DFT results

HSE06 predicts that a zirconium interstitial defect (Zr_{i}) in diamond cubic silicon (space group Fd-3m) (charge +2, spin 1, about C3v symmetry, nucleus: Si with 4 Si at 2.33 to 2.36 Å, 4.85 Å from the atom with the most spin, mean of 3 alike) (remark: the isotropic part lacks core polarization) has an isotropic ²⁹Si hyperfine coupling a of -11.4 MHz and an axial ²⁹Si hyperfine coupling b (A∥ = a + 2b) of -0.76 MHz.